Computed values

SiO2 on the polar faces of 4H-SiC (model 4), C atom (bonded to 1 P at 1.80 Å and 3 Si at 1.90 to 1.94 Å; bonded to the added P; 1.3 Å into the 4H-SiC from the interface at the Si face (0001) of 4H-SiC) at a C dangling bond (backed by three C, a C on a Si site of the top layer) with P in place of the C (charge +1; spin moment 1 μB; 0.8 Å into the 4H-SiC from the interface at the Si face (0001) of 4H-SiC) in a stack by DFT-HSE06 (remark: one small model of the interface) -> ground-state intrinsic atomic orbital (IAO) charge on the carbon atom -1.02 e
amorphous Al2O3 on amorphous In3GaZn2O8, added C atom (bonded to 3 O at 1.26 to 1.30 Å; 0.2 Å into the amorphous In3GaZn2O8 from the interface) at C on O's site with added H (charge +7; 0.6 Å into the amorphous In3GaZn2O8 from the interface) in a stack by DFT-HSE06 (remark: one small model of the interface; includes a wider rearrangement of the stack; an unsure alignment; atoms move off their sites) -> ground-state intrinsic atomic orbital (IAO) charge on the carbon atom 0.75 e